DFT results

Crystal  Case  Theory  Remark  Energy relative to bulk rutile (P42/mnm) [meV per cation]
unsupported orthorhombic TiO₂(001) film (α-PbO₂ type, Pbcn, 2 cation layers)  indexed with a = 4.5 Å, b = 5.5 Å, c = 4.9 Å, no adsorbates  HSE06 on r2SCAN+rVV10 geometries  not checked against measurements; the film left that phase as it relaxed, and what it became depends on the search; these methods wrongly put other TiO2 phases below rutile  757.1